Computed values

1. YSc2B6 (P6/mmm): DFT-r2SCAN electric field gradient V_zz at B -0.51 ×10²¹ V/m², EFG asymmetry parameter η at the B site 0.90, magnitude of C_Q(B) 0.498 MHz, maximum boron nuclear quadrupole resonance (NQR) frequency 0.281 MHz
2. CaAg2BiSb (P4/nmm): r²SCAN+rVV10 electric field gradient V_zz at Ca 1.36 ×10²¹ V/m², EFG asymmetry parameter η at the Ca site 0.00, magnitude of C_Q(Ca) 1.34 MHz, maximum calcium nuclear quadrupole resonance (NQR) frequency 0.288 MHz, electric field gradient V_zz at Bi -36.8 ×10²¹ V/m², EFG asymmetry parameter η at the Bi site 0.00